Simulation summary

## trigonal Nb2C [P-3m1, No. 164], (01-11) facet
r²SCAN results
surface formation energy: 2.46 J m-2